Calculated properties

ωB97M-V/C-PCM//B3LYP-D4 with no outer waters predicts that the aqueous-phase ligand exchange [VO(H₂O)₅]²⁺ + C₆H₅O₇³⁻ → [VO(C₆H₅O₇)(H₂O)₂]⁻ + 3 H₂O (ligand, in any protonation state: citrate) (remark: the same calculation in ωB97M-V/SMD missed its lab check) has a log10 of the binding constant at 25 °C of 45.0. r2SCAN-D4/SMD//B3LYP-D4 with no outer waters gives the reaction [Fe(NO₃)(H₂O)₅]⁺ + NO₃⁻ ⇌ [Fe(NO₃)₂(H₂O)₃] + 2 H₂O in aqueous solution (ligand, in any protonation state: nitrate) (remark: the same calculation in ωB97M-V/SMD missed its lab check; the method's mean absolute error on like measurements is 10.1 log units) a log10 of the binding constant at 25 °C of 4.3. r2SCAN-D4/SMD//B3LYP-D4 with no outer waters predicts that [Co(C₃H₄N₂)(H₂O)₅]^3+ + C₃H₄N₂ <=> [Co(C₃H₄N₂)₂(H₂O)₄]^3+ + H₂O (aqueous) (ligand, in any protonation state: imidazole) (remark: the same calculation in ωB97M-V/SMD missed its lab check; the method's mean absolute error on like measurements is 10.1 log units; a species may have a lower form) has a log10 of the binding constant at 25 °C of 10.8. ωB97M-V/C-PCM//B3LYP-D4 with no outer waters predicts that the reaction [Ce(C₂H₃O₂)₂(H₂O)₆]⁺ + C₂H₃O₂⁻ ⇌ [Ce(C₂H₃O₂)₃(H₂O)₄] + 2 H₂O in aqueous solution (ligand, in any protonation state: acetate) (remark: the same calculation in ωB97M-V/SMD missed its lab check) has a log10 of the binding constant at 25 °C of 9.3. ωB97M-V/SMD//B3LYP-D4 with 12 explicit outer waters predicts that the conversion of aqueous [Ba(H₂O)₉]²⁺ to [Ba(C₅H₇O₂)(H₂O)₇]⁺ with uptake of one C₅H₇O₂⁻ and loss of 2 H₂O (ligand, in any protonation state: acetylacetonate) (remark: this method missed its lab check; the method's mean absolute error on like measurements is 2.5 log units) has a log10 of the binding constant at 25 °C of 4.7 and a standard Gibbs energy of reaction at 25 °C of -26.6 kJ/mol. ωB97M-V/SMD//B3LYP-D4 with 12 explicit outer waters gives the formation of [Cr(C₂O₄)₂(H₂O)₂]⁻ from [Cr(C₂O₄)(H₂O)₄]⁺ and C₂O₄²⁻ in aqueous solution with release of 2 H₂O (ligand, in any protonation state: oxalate) (remark: this method missed its lab check; the method's mean absolute error on like measurements is 2.5 log units) a log10 of the binding constant at 25 °C of 10.5 and a standard Gibbs energy of reaction at 25 °C of -59.7 kJ/mol. ωB97M-V/SMD//B3LYP-D4 with no outer waters gives the reaction [Pt(NH₂OH)(H₂O)₃]²⁺ + NH₂OH ⇌ [Pt(NH₂OH)₂(H₂O)₂]²⁺ + H₂O in aqueous solution (ligand, in any protonation state: hydroxylamine) (remark: this method missed its lab check; the method's mean absolute error on like measurements is 9.3 log units) a log10 of the binding constant at 25 °C of 12.0 and a standard Gibbs energy of reaction at 25 °C of -68.6 kJ/mol. ωB97M-V/SMD//B3LYP-D4 with 12 explicit outer waters plus a DLPNO-CCSD(T) correction found without them predicts that the ligand exchange [Au(C₃H₄N₂)(H₂O)]⁺ + C₃H₄N₂ → [Au(C₃H₄N₂)₂]⁺ + H₂O in water (ligand, in any protonation state: pyrazole) (remark: the same calculation in ωB97M-V/SMD missed its lab check; the method's mean absolute error on like measurements is 2.3 log units) has a log10 of the binding constant at 25 °C of 9.9.